Task: estimate the r2SCAN result for LiAgZrF6 (P-31c).
Answer: electron effective mass 0.77 m_0

Task: estimate the r2SCAN+U result for monoclinic TlBaPuCl6 (Cc).
Answer: local magnetic moment on Pu 4.72 μB

Q: What does r2SCAN give for G-praseodymium pyrosilicate?
A: The shortest Si–O bond length is 1.61 angstrom and the shortest Pr–O bond length is 2.30 angstrom.

Task: estimate the r2SCAN result for tetragonal YMgPt6 (P4/mmm).
Answer: mean net atomic charge of Y from Bader analysis 1.79 e, mean net atomic charge of Mg from Bader analysis 1.66 e and mean net atomic charge of Pt from Bader analysis -0.57 e

Q: What does r2SCAN+rVV10 give for GdI2Cl (C2/m)?
A: The critical temperature for antiferromagnetic order is 1.8 K, the magnetic ordering temperature in the mean-field approximation is 5.6 K, the Weiss temperature is -5.9 K, the magnon energy bandwidth is 0.40 meV and the max. magnon speed is 0.19 km s⁻¹.

Q: What does r2SCAN give for SrCuHgF6 (C2)?
A: The effective hole mass along a direction tilted 4° from the normal to the a–b plane is 32 m_0.

Q: What does r2SCAN+rVV10 give for rhombohedral K2TlIrBr6 (R-3)?
A: The shortest Ir–Br bond length is 2.50 angstrom, the shortest Tl–Br bond length is 3.16 angstrom and the shortest K–Br bond length is 3.30 angstrom.

Task: estimate the r2SCAN result for PbNpZrO6 (P-31c).
Answer: n-type DOS effective mass 12 m_0, electron effective density of states (Nc) at 300 K 1e+21 cm^-3, separation between the lowest conduction band and the next one of the same spin 0.00 eV, separation between the spin-up and spin-down conduction band minima 0.12 eV, hole effective mass 3.0 m_0 and hole density-of-states effective mass 1.7 m_0

Task: estimate the r2SCAN+rVV10 result for Ba3CdU2S9 (P-3m1).
Answer: E_hull 29 meV per atom, energy of cohesion 5.02 eV atom⁻¹, density ρ 5.26 g/cm3 and formation energy with SOC -1.855 eV atom⁻¹

Q: What does r2SCAN give for hexagonal ScPd3Ga2 (P6_3/mmc)?
A: The average Bader volume of Sc is 10.8 Å3, the average Bader volume of Pd is 18.8 Å3 and the average Bader volume of Ga is 14.1 Å3.

Task: estimate the r2SCAN+U+rVV10 result for RbTlWBr6 (P-31c).
Answer: average Bader volume of Rb 29.3 Å3, average Bader volume of Tl 34.4 Å3, average Bader volume of W 14.5 Å3 and average Bader volume of Br 39.6 Å3

Task: estimate the r2SCAN result for monoclinic Pd3CuAu (C2/c).
Answer: mean imaginary part of the interband dielectric function from 800 to 2500 nm 45